Within PBE0-D3(BJ)//ωB97X-D3(BJ), the gas-phase dissociative electron attachment e⁻ + SbMe2(OiPr) → SbMe2⁻ + OiPr (remark: not checked against measurements) is found to have a thermochemical threshold at 0 K of 2.09 eV.

the gas-phase dissociative electron attachment e⁻ + GaCl3(SMe2) → GaCl2(SMe2)⁻ + Cl was studied in CCSD(T)//ωB97X-D3(BJ) (remark: not checked against measurements), where its thermochemical threshold at 0 K equals 1.92 eV.

Within ωB97M-V//ωB97X-D3(BJ), the gas-phase dissociative electron attachment e⁻ + Se(OH)(OtBu) → Se(OH) + OtBu⁻ (remark: not checked against measurements) is found to have a thermochemical threshold at 0 K of 0.69 eV.

Within PBE0-D3(BJ)//ωB97X-D3(BJ), the gas-phase ion-pair formation e⁻ + CoCp(py) → Co(py)⁺ + Cp⁻ + e⁻ (py: pyridine) (remark: not checked against measurements) is found to have a thermochemical threshold at 0 K of 7.32 eV.

Within CCSD(T)//ωB97X-D3(BJ), the gas-phase ion-pair formation e⁻ + Sb(SMe)3 → Sb(SMe)2⁺ + SMe⁻ + e⁻ (remark: not checked against measurements) is found to have a thermochemical threshold at 0 K of 7.44 eV.

Within PBE0-D3(BJ)//ωB97X-D3(BJ), neutral loss of N<sub>2</sub> on electron ionization of gaseous Cr(CO)<sub>4</sub>(N<sub>2</sub>) (products: Cr(CO)<sub>4</sub>⁺ + N<sub>2</sub> + 2 e⁻) (remark: a ground state's spin is unsure) is found to have a thermochemical threshold at 0 K of 7.86 eV.

Within PBE0-D3(BJ)//ωB97X-D3(BJ), the gas-phase dissociative ionization e⁻ + Ti(OMe)4(NHMe2) → Ti(OMe)4 + HNMe2⁺ + 2 e⁻ (remark: not checked against measurements) is found to have a thermochemical threshold at 0 K of 8.59 eV.

Within ωB97M-V//ωB97X-D3(BJ), the gas-phase ion-pair formation e⁻ + NbF5(NCMe) → NbF5⁻ + MeCN⁺ + e⁻ (NCMe: acetonitrile) (remark: not checked against measurements) is found to have a thermochemical threshold at 0 K of 10.77 eV.